First-principles data

Task: estimate the HSE06 hybrid DFT result for Ge$_{2}$Pd$_{3}$Ru$_{3}$Si [P$\bar{6}$] (remark: doubtful: it includes the strain energy of another functional's geometry).
Answer: formation energy -0.3 eV per atom

Task: estimate the DFT (PBEsol) result for SrAgGaGe2 [I-4m2] (remark: without LO-TO splitting).
Answer: ω$_{max}$(Γ) 233 cm⁻¹

Task: estimate the DFT (PBEsol) result for AlAsGa$_{2}$N$_{2}$ [P3m1] (remark: without LO-TO splitting).
Answer: ω$_{max}$(Γ) 682 cm⁻¹

Q: What does SevenNet-0 (machine-learned potential) give for Ca$_{4}$Ga$_{3}$LiN$_{6}$ [Im$\bar{3}$m]?
A: The modulus of rigidity (Hill average) is 15.25 GPa, the Hill Young's modulus E$_{H}$ is 41.09 GPa, the elastic modulus C$_{11}$ is 89.86 GPa, the elastic modulus C$_{12}$ is 22.25 GPa, the elastic modulus C$_{44}$ is 8.36 GPa and the Voigt-Reuss-Hill Poisson ratio ν$_{VRH}$ is 0.347.